DFT results

- Rh (001)/ZnO (11$\bar{2}$0): r2SCAN+rVV10 with HSE06 band edges electron barrier 0.43 eV
- Ir (100) grown on CaGeN$_2$ (001): r2SCAN+rVV10 (remark: this method failed a lab check: work of separation) work of separation 3.34 J/m²
- O_i at the C49-TiSi$_2$(010)/Si$_{0.5}$Ge$_{0.5}$(001) interface, at a coverage of 0.81 × 10¹⁴ atoms cm⁻²: r2SCAN meta-GGA (remark: another sort of site lies lower; an idealized interface; this method failed its lab check) segregation energy (from the interior of Si0.5Ge0.5) -0.38 eV, segregation energy (from the interior of C49-TiSi2) -2.77 eV, shift of the electron barrier (doped less clean) 0.06 eV
- InSe (0001) [P$\bar{6}$m2] with a Zr$_5$Si$_3$ (0001) overlayer: r2SCAN+rVV10 with HSE06 band edges (remark: this method failed a lab check: a barrier's change between two metals on one substrate) electron barrier 0.51 eV, hole barrier 0.60 eV